First-principles data

Compound  Case  Theory  Remark  Areal density of contacts from the film's Hf to the electrode's Ta [per nm²]  Shortest length of contacts from the film's Hf to the electrode's Ta [Å]  Mean length of contacts from the film's Hf to the electrode's Ta [Å]
TaC(110)/FE-Hf0.5Zr0.5O2(001) (Pca2_1)/TaC(110) junction at zero bias (short circuit)  8 cation planes thick, ordered alloy, rock-salt TaC strained to fit the film, abrupt single-domain model, polarization counted from cubic fluorite, at the interface that the polarization points away from  r2SCAN+rVV10  not checked against measurements; the film reconstructed here  11.4  2.97  3.55